YHg [Pm-3m] / r2SCAN / mean Bader basin volume (Y) 17.1 Å³ / mean Bader basin volume (Hg) 33.7 Å³
Sr2CoAsN [P4/mmm] / r2SCAN / mean Bader basin volume (Sr) 18.6 Å³ / mean Bader basin volume (Co) 18.2 Å³ / mean Bader basin volume (As) 36.2 Å³ / mean Bader basin volume (N) 15.2 Å³
Ru2GaAs [P4/mmm] / r2SCAN / mean Bader basin volume (Ru) 15.2 Å³ / mean Bader basin volume (Ga) 11.2 Å³ / mean Bader basin volume (As) 13.2 Å³
Y8MgAg2 [C2/m] / r2SCAN / mean Bader basin volume (Y) 23.9 Å³ / mean Bader basin volume (Mg) 43.5 Å³ / mean Bader basin volume (Ag) 42.2 Å³
La3RhIn3Ge2 [P-62m] / r2SCAN / mean Bader basin volume (La) 23.4 Å³ / mean Bader basin volume (Rh) 23.5 Å³ / mean Bader basin volume (In) 23.6 Å³ / mean Bader basin volume (Ge) 28.4 Å³
Na3Sr2US6 [C2/m] / r²SCAN+rVV10 / mean Bader basin volume (Na) 9.6 Å³ / mean Bader basin volume (Sr) 18.4 Å³ / mean Bader basin volume (U) 18.4 Å³ / mean Bader basin volume (S) 34.5 Å³
TaNbMnRu [P4mm] / r2SCAN / mean Bader basin volume (Ta) 13.9 Å³ / mean Bader basin volume (Nb) 13.9 Å³ / mean Bader basin volume (Mn) 13.7 Å³ / mean Bader basin volume (Ru) 18.3 Å³
C3H3N5O4 [P2_1/c] / r²SCAN+rVV10 / mean Bader basin volume (C) 7.1 Å³ / mean Bader basin volume (H) 5.0 Å³ / mean Bader basin volume (O) 15.8 Å³ / mean Bader basin volume (N) 10.5 Å³